Calculated properties

Calculations on Rh₂GaLi₃O₆ [C2/m, no. 12] with r²SCAN yield an energy of formation of -1.69 eV/atom.
With r²SCAN, we obtain for AlY₆Si₂ [Immm, no. 71] a hydrostatic bulk modulus of 62.6 GPa.